DFT results

crystal	symmetry	case	method	remark	DOS near EF (about ±0.4 eV) [states/eV per atom]
In3 Pd5	Pbam, #55	-	GGA-PBE	-	0.345
TaTi2C2Si	P-6m2	-	GGA-PBEsol	-	0.365
Al4 As1 In2 N5	P3m1, #156	-	optB88-vdW	-	0.115
Ag6 Bi1 O8 Sb1	P2, #3	in the Na6BiSbO8 lattice	GGA-PBE	doubtful	0.422